Calculated properties

| crystal | space group | theory | result |
|---|---|---|---|
| Nb6SnW | Pm-3 | DFT (r2SCAN) | bare intraband plasma frequency ħω_p 3.22 eV; lowest plasmon frequency 20.50 eV; localized surface plasmon resonance quality factor −ε_1/ε_2 at 633 nm 0.21; total solar absorptance of an opaque surface 34 %; visible transmittance T_vis at a film thickness of 10 nm 16 %; mean ε2 over 800–2500 nm (interband only, no Drude term) 71 |
| C2Ge2NbTi3 | P3m1 | DFT (r2SCAN) | bare intraband plasma frequency ħω_p 4.60 eV; lowest unscreened intraband plasma energy over electric-field directions 3.36 eV; lowest plasmon frequency 20.68 eV; total solar absorptance of an opaque surface 45 %; visible transmittance T_vis at a film thickness of 10 nm 28 %; hyperbolic bandwidth 0.00 eV |
| AgGaZn4 | F-43m | DFT (r2SCAN) | bare intraband plasma frequency ħω_p 6.85 eV; lowest plasmon frequency 11.96 eV; localized surface plasmon resonance quality factor −ε_1/ε_2 at 633 nm 0.94; total solar absorptance of an opaque surface 18 %; visible transmittance T_vis at a film thickness of 10 nm 12 %; mean ε2 over 800–2500 nm (interband only, no Drude term) 96 |
| Ag4Al4Sc3 | Immm | DFT (r2SCAN) | bare intraband plasma frequency ħω_p 4.04 eV; lowest unscreened intraband plasma energy over electric-field directions 2.50 eV; lowest plasmon frequency 12.59 eV; localized surface plasmon resonance quality factor −ε_1/ε_2 at 633 nm 0.33; total solar absorptance of an opaque surface 41 %; visible transmittance T_vis at a film thickness of 10 nm 38 % |
| Ag4Ca2GaZn3 | P-4m2 | DFT (r2SCAN) | bare intraband plasma frequency ħω_p 5.83 eV; lowest unscreened intraband plasma energy over electric-field directions 5.00 eV; lowest plasmon frequency 10.41 eV; localized surface plasmon resonance quality factor −ε_1/ε_2 at 633 nm 2.2; total solar absorptance of an opaque surface 18 %; visible transmittance T_vis at a film thickness of 10 nm 38 % |
| AuIn2Y | Cmcm | DFT (r2SCAN) | bare intraband plasma frequency ħω_p 3.84 eV; lowest unscreened intraband plasma energy over electric-field directions 3.42 eV; lowest plasmon frequency 12.35 eV; localized surface plasmon resonance quality factor −ε_1/ε_2 at 633 nm 0.02; total solar absorptance of an opaque surface 42 %; visible transmittance T_vis at a film thickness of 10 nm 19 % |
| Ge2MgPt4 | P42/mnm | DFT (r2SCAN) | bare intraband plasma frequency ħω_p 4.60 eV; lowest unscreened intraband plasma energy over electric-field directions 4.33 eV; lowest plasmon frequency 16.94 eV; localized surface plasmon resonance quality factor −ε_1/ε_2 at 633 nm 0.05; total solar absorptance of an opaque surface 39 %; visible transmittance T_vis at a film thickness of 10 nm 23 % |
| Rh2Sc2Zr3 | C2/m | DFT (r2SCAN) | bare intraband plasma frequency ħω_p 2.73 eV; lowest unscreened intraband plasma energy over electric-field directions 2.23 eV; lowest plasmon frequency 13.30 eV; localized surface plasmon resonance quality factor −ε_1/ε_2 at 633 nm 0.06; total solar absorptance of an opaque surface 41 %; visible transmittance T_vis at a film thickness of 10 nm 23 % |